When a neutral O interstitial in tetragonal GaIrO4 (No. 109) (simulation box of 24 atoms) is calculated with DFT-r2SCAN, the largest shift of a host atom is 0.713 Å.

When a neutral Rh interstitial in tetragonal Pd3RhCa2Ge4 (No. 115) (simulation box of 40 atoms) is calculated with DFT-r2SCAN, the largest shift of a host atom is 0.405 Å.